Calculated properties

rev-vdW-DF2 run on Cu(cyclo[CH2CH2CHCHCH2CHCHCH]) adsorbed on Al-terminated θ-CuAl2(001) finished: shortest Cu_ads–Cu_surf distance = 2.37 Å, d_min(Cu–Al), adsorbate Cu to surface Al = 2.48 Å, d_min(C–Al), adsorbate C to surface Al = 2.04 Å, largest C-C bond length inside the adsorbate = 1.55 Å, longest intra-adsorbate Cu-C bond length = 2.13 Å